DFT results

hybrid DFT (HSE06) gives double perovskite Ca$_2$AlTaO$_6$ a minimum interatomic distance of 1.910 Å. DFT (r2SCAN) gives WCrFeAl (F-43m, no. 216) a net spin moment of 0.25 μB per atom. PET-OMat-S (machine-learned potential) predicts that ZrTa$_2$WC$_4$ (C2/m, no. 12) has a VRH shear modulus G of 179.8 GPa, a VRH Young's modulus of 449.8 GPa, a Poisson's ratio (Voigt–Reuss–Hill average) of 0.251, a longitudinal wave speed c$_L$ in a polycrystal of 6.582 km/s, a v$_t$ (polycrystal) of 3.798 km/s and an elastic Debye temperature θ$_D$ of 557.7 K. DFT (PBEsol) predicts that a (11-20)-oriented SrCaZn$_2$Si$_2$ surface (P-3m1, no. 164) (10.5 Å slab) has an electron affinity (EA) of 3.13 eV. DFT (PBEsol) gives a (010)-oriented Rb$_2$SrSn$_2$Se$_4$ surface (C2/m, no. 12) (6.3 Å slab) an electron affinity (EA) of 2.84 eV. r²SCAN+rVV10 gives IrAlO$_4$ (Cmmm, no. 65) a mean atomic volume of 9.8 Å³/atom. EAM (force field) predicts that a (100)-oriented Co$_3$PtNi$_2$ surface (C2/m, no. 12) (11.4 Å slab) has a surface energy of 2.30 J/m^2. DFT (r2SCAN) predicts that a (100)-oriented RbMgBi surface (P4/nmm, no. 129) (12.4 Å slab) has an E$_{vac}$ − E$_{VBM}$ of 3.43 eV. DFT (r2SCAN) gives a (11-20)-oriented BaMnP$_2$S$_8$ surface (P-3, no. 147) (8.7 Å slab) a ⟨d$_{NN}$⟩ of 2.142 Å, a slab thickness between the outermost nuclei of 8.044 Å and a minimum interatomic distance of 1.932 Å. HISS predicts that a (100)-oriented TlSe-type InGaSe$_2$ surface (I4/mcm, no. 140) (8.1 Å slab) (remark: doubtful: it includes the strain energy of another functional's geometry) has a surface energy of 0.09 J/m^2. hybrid DFT (HSE06) predicts that a neutral polonium-on-beryllium antisite defect (Po$_\text{Be}$) in zinc blende beryllium polonide (F-43m, no. 216) (Po-rich limit, 32-atom supercell) (remark: doubtful: it includes the strain energy of another functional's geometry) has an E$_f$ of 3.69 eV. DFT (PBEsol) gives RhNi$_5$Cu$_6$ (P2/m, no. 10) a longitudinal wave speed c$_L$ in a polycrystal of 5.512 km/s, a v$_t$ (polycrystal) of 2.671 km/s and an elastic Debye temperature θ$_D$ of 400.4 K. r²SCAN+rVV10+SOC predicts that a neutral hydrogen interstitial (H$_\text{i}$) in ZrSi$_2$C$_3$ (Pmm2, no. 25) (pure-element reservoirs, 24-atom supercell) has an E$_f$ of 0.61 eV. DFT (PBEsol) gives a (10-10)-oriented Cr$_3$Fe$_3$GeAs$_2$ surface (P-62m, no. 189) (20.4 Å slab) a surface energy of 2.11 J/m^2. hybrid DFT (HSE06) predicts that a substitutional indium impurity at the tin site (In$_\text{Sn}$) (site 1 of 3) in Sn$_5$Te$_6$ (C2/m, no. 12) (site fraction 1/15) has a density of electronic states g(E) within roughly 0.4 eV on either side of the Fermi level of 0.412 states/eV per atom. hybrid DFT (HSE06) predicts that a substitutional oxygen impurity at the nitrogen site (O$_\text{N}$) (site 4 of 5) in Hf$_8$CN$_5$ (P1, no. 1) (site fraction 1/10) has an energy of substitution of -1.36 eV.